DFT results

transition-state theory on r2SCAN+rVV10 run on amorphous WO3 with an OH density of 4.1 nm⁻², as a model of native W oxide, reaction [C2H3O2]* + HfCl4 → Cl* + [C2H3O2]HfCl3 at a full inhibitor layer of acetic acid (bound by AcOH + OH* → C2H3O2* + H2O; 3.4 per nm²), less one molecule per cell,, cell footprint 1.46 nm², gas pressure set to 10 Pa (remark: not checked against measurements; a structure isn't fully relaxed; from a constrained structure, not a true saddle; one patch of a glass that a learned potential made; with estimated vibrations) finished: log10 of the frequency factor for reaction of the adsorbed molecule in s⁻¹ at 250 °C = 13.1, log k (base 10, k in s⁻¹) for the surface reaction from the adsorbed state at 250 °C = 0.8
hybrid DFT (HSE06) run on wurtzite GaN (P63mc), Mn on Ga's site, in its lowest form at each charge (remark: not checked against measurements) finished: hydrostatic strain-induced shift in formation energy for charge state q = +1 at ΔV/V = -1.5%, with EF at the valence band maximum = -6 meV, hydrostatic strain-induced shift in formation energy for charge state q = +1 at ΔV/V = +1.5%, with EF at the valence band maximum = 4 meV, formation energy at -2% (001) biaxial strain relative to the unstrained crystal, charge state +1, Fermi level at the valence band maximum = -62 meV, formation energy at +2% (001) biaxial strain relative to the unstrained crystal, charge state +1, Fermi level at the valence band maximum = 5 meV, formation enthalpy change of the defect in charge state +1 with uniaxial loading along [100] to -1% strain, preferred orientation, Fermi energy at the valence-band edge = 20 meV, formation enthalpy change of the defect in charge state +1 with uniaxial loading along [100] to +1% strain, preferred orientation, Fermi energy at the valence-band edge = -24 meV
HSE06+rVV10 on r2SCAN+rVV10 geometries run on isolated Ag atom on unsupported graphene with a tetravacancy centred on one C site, its three neighbours also missing (remark: not checked against measurements; leaving the opening costs more) finished: permeation barrier across the sheet, referenced to the landing site = 0.14 eV
r2SCAN+rVV10//rev-vdW-DF2 run on atomic hydrogen adsorbed as a layer on Al-terminated Al3Ta(110), periodic surface cell of 1.4 square nanometres (remark: not checked against measurements; at best metastable in rev-vdW-DF2; lies above a mixture of thinner and denser layers in rev-vdW-DF2) finished: adlayer formation energy per adsorbate at 21.5/nm², with gas-phase H2 as the reference state = -0.05 eV